formula & symmetry & case & functional & result \\
\hline
Pt-Zn compound PtZn$_{3}$ & P6$_{3}$/mmc & - & r2SCAN+SOC & average volume per atom 14 A^3/atom \\
BiTeO & I4/mmm & - & PET-OMAD-S (machine-learned potential) & Voigt–Reuss–Hill shear modulus 13.98 GPa; modulus of elasticity (Hill average) 39.26 GPa; elastic constant C$_{11}$ 106.9 GPa; elastic constant C$_{12}$ 66.55 GPa; elastic constant C$_{13}$ 41.71 GPa; elastic constant C$_{33}$ 104.9 GPa \\
Ir-Zn compound Ir$_{3}$Zn & I4/mmm & - & PET-OMat-S (machine-learned potential) & formation energy -0.1 eV per atom \\
Cu$_{3}$O (copper oxide) & P$\bar{3}$1m & under an applied pressure of 12 GPa & r²SCAN & cell length a 4.607 Å; lattice constant c 4.374 Å; calculated density 8.536 g/cm³; mean nearest-neighbor separation 2.017 Å; shortest center-to-vertex distance in the O coordination polyhedron 2.017 Å; maximum first-shell O–neighbour separation r$_{max}$ 2.017 Å \\